polar o-phase of ZrO2 (Pca2_1) with Sn substituting 6.25% of the cations and 1.56% of the O sites left vacant without charge compensation, fully relaxed, one Zr30Sn2O63 special quasirandom structure (SQS), single-domain, x_1 along the long axis and x_3 along P, with P referenced to fluorite / r2SCAN+rVV10 (remark: not checked against measurements) / d33 -2.4 pm/V / d31 -4.2 pm/V / d32 -3.7 pm/V / d15 -4.4 pm/V / d24 8.0 pm/V / d33,f (clamped film, along c) -4.70 pm/V
wurtzite ZnO containing 8.33 at.% cadmium relative to total cations, fully relaxed, single Zn44Cd4O48 SQS, single domain / r2SCAN+rVV10 (remark: this method missed its lab check) / d33 14.5 pm/V / d31 -7.1 pm/V / d15 -15.7 pm/V / d33,f (clamped film, along c) 6.55 pm/V
boron-doped wurtzite AlN (25% of cation sites) with dopants filling consecutive basal planes in turn, fully relaxed Al36B12N48 supercell, single-domain / r2SCAN+rVV10 (remark: this method missed its lab check) / d33 4.4 pm/V / d31 -2.0 pm/V / d15 -3.3 pm/V / d33,f (clamped film, along c) 3.26 pm/V
polar orthorhombic (Pca21) Hf0.5Zr0.5O2 with La on 18.8% of the cation sites and compensating vacancies on 4.69% of the O sites, stress-free, one quasi-random Hf13Zr13La6O61 cell, single domain, axis 1 the long one and 3 along the polarization as counted from fluorite / HSE (remark: not checked against measurements; the polar phase is strongly distorted; functionals disagree widely) / d33 -0.5 pm/V / d33,f (clamped film, along c) -1.61 pm/V
wurtzite AlN with In on 16.7% of the cation sites, with the dopants confined to every second basal plane, stress-free, Al40In8N48 cell, single domain / DFT-LDA (remark: the same calculation in r2SCAN+rVV10 missed its lab check) / d33 5.4 pm/V / d31 -2.5 pm/V / d15 -4.1 pm/V / d33,f (clamped film, along c) 3.91 pm/V
wurtzite AlN with Ca on 4.17% of the cation sites and Si on 4.17% of the cation sites, stress-free, one quasi-random Al44Ca2Si2N48 cell, single domain / GGA-PBEsol (remark: the same calculation in r2SCAN+rVV10 missed its lab check) / d33 6.4 pm/V / d31 -2.7 pm/V / d15 -3.5 pm/V / d33,f (clamped film, along c) 4.67 pm/V
Yb-substituted polar orthorhombic Hf0.5Zr0.5O2 with Yb on 6.25% of cation sites and 1.56% of the O sites vacant to compensate it, fully relaxed, one Hf15Zr15Yb2O63 special quasirandom structure (SQS), single-domain, x_1 along the long axis and x_3 along P, with P referenced to fluorite / GGA-PBEsol (remark: not checked against measurements) / d33 -2.1 pm/V / d31 -1.6 pm/V / d32 -2.5 pm/V / d15 -2.3 pm/V / d24 8.6 pm/V / d33,f (clamped film, along c) -3.48 pm/V
polar orthorhombic (Pca21) HfO2 with Nb on 3.12% of the cation sites and N on 1.56% of the anion sites, fully relaxed, one Hf31NbO63N special quasirandom structure (SQS), single-domain, x_1 along the long axis and x_3 along P, with P referenced to fluorite / DFT-LDA (remark: not checked against measurements) / d33 -2.3 pm/V / d31 -1.7 pm/V / d32 -1.9 pm/V / d15 -1.9 pm/V / d24 7.8 pm/V / d33,f (clamped film, along c) -3.51 pm/V
Bi-substituted polar orthorhombic ZrO2 with Bi on 12.5% of cation sites and 3.12% of the O sites vacant to compensate it, fully relaxed, one Zr28Bi4O62 special quasirandom structure (SQS), single-domain, x_1 along the long axis and x_3 along P, with P referenced to fluorite / GGA-PBEsol (remark: not checked against measurements; uncertain, as one strain is very soft) / d33 -4.1 pm/V / d31 -4.8 pm/V / d32 -5.9 pm/V / d15 -15.0 pm/V / d24 10.7 pm/V
polar o-ZrO2 co-doped on the cation sublattice with La (3.12%) and Nb (3.12%), fully relaxed, one Zr30LaNbO64 special quasirandom structure (SQS), single-domain, x_1 along the long axis and x_3 along P, with P referenced to fluorite / DFT-LDA (remark: not checked against measurements) / d33 -4.0 pm/V / d31 -1.3 pm/V / d32 -2.6 pm/V / d15 -2.1 pm/V / d24 9.8 pm/V / d33,f (clamped film, along c) -5.44 pm/V
wurtzite GaN with Zn on 2.08% of the cation sites and O on 2.08% of the anion sites, stress-free, one quasi-random Ga47ZnN47O cell, single domain / r²SCAN (remark: the same calculation in r2SCAN+rVV10 missed its lab check) / d33 2.5 pm/V / d31 -1.3 pm/V / d15 -3.0 pm/V / d33,f (clamped film, along c) 1.87 pm/V
wurtzite-structure AlN containing 25 at.% zinc and 25 at.% silicon relative to total cations, fully relaxed, single Al24Zn12Si12N48 SQS, single domain / DFT-LDA (remark: the same calculation in r2SCAN+rVV10 missed its lab check) / d33 4.2 pm/V / d31 -1.9 pm/V / d15 -3.5 pm/V / d33,f (clamped film, along c) 3.04 pm/V
wurtzite AlN with Nd on 8.33% of the cation sites, stress-free, one quasi-random Al44Nd4N48 cell, single domain / DFT-LDA (remark: the same calculation in r2SCAN+rVV10 missed its lab check) / d33 7.5 pm/V / d31 -3.3 pm/V / d15 -4.4 pm/V / d33,f (clamped film, along c) 5.18 pm/V
wurtzite Al0.67Sc0.33N with In on 4.17% of the cation sites, stress-free, one quasi-random Al30Sc16In2N48 cell, single domain / r²SCAN (remark: the same calculation in r2SCAN+rVV10 missed its lab check) / d33 20.5 pm/V / d31 -7.5 pm/V / d15 -2.4 pm/V / d33,f (clamped film, along c) 11.27 pm/V
wurtzite AlN with Mg on 4.17% of the cation sites and Zr on 4.17% of the cation sites, stress-free, one quasi-random Al44Mg2Zr2N48 cell, single domain / HSE (remark: the same calculation in r2SCAN+rVV10 missed its lab check) / d33 7.1 pm/V / d31 -2.8 pm/V / d15 -2.8 pm/V / d33,f (clamped film, along c) 5.18 pm/V
Hf0.5Zr0.5O2 in the polar orthorhombic Pca2_1 structure with La replacing 3.12% and Al replacing 3.12% of the cations, charge-balanced by vacancies on 1.56% of the O sites, fully relaxed, one Hf15Zr15LaAlO63 special quasirandom structure (SQS), single-domain, x_1 along the long axis and x_3 along P, with P referenced to fluorite / GGA-PBEsol (remark: not checked against measurements) / d33 -3.1 pm/V / d31 -1.7 pm/V / d32 -3.1 pm/V / d15 -2.3 pm/V / d24 7.0 pm/V / d33,f (clamped film, along c) -4.62 pm/V